Computed values

Crystal, Case, Functional, Remark, Arrhenius activation energy of molecular desorption at 250 °C [eV], "log₁₀ of the Arrhenius prefactor for desorption of the intact molecule, in s⁻¹, at 250 °C", "150 °C rate constant for desorption as the intact molecule, as log10(k/s⁻¹)", "250 °C rate constant for desorption as the intact molecule, as log10(k/s⁻¹)", "350 °C rate constant for desorption as the intact molecule, as log10(k/s⁻¹)"
amorphous HfO₂ with 6.7 OH/nm², "Hf(NO3)4 adsorbed on a full inhibitor layer of aniline (bound by aniline + OH* → C6H6N* + H2O; 4.2 per nm²), less one molecule per cell,, cell footprint 1.19 nm²", transition-state theory on r²SCAN+rVV10, not checked against measurements; one patch of a glass that a learned potential made; with estimated vibrations, 0.71, 17.7, 9.2, 10.8, 11.9